[HSE06 ΔSCF on r2SCAN+rVV10 geometries] low-cristobalite SiO2 (101) facet terminated by single silanols at 4.9/nm², C atom (bonded to 3 H and N; one of 6 alike) of intact adsorbed Al(NMe2)3, coverage 0.61 per nm² (remark: not checked against measurements; at best metastable, as a reacted form is lower): binding-energy shift of the C 1s photoelectron peak relative to C attached to 3 H and one N in gaseous tris(dimethylamino)alane = -0.20 eV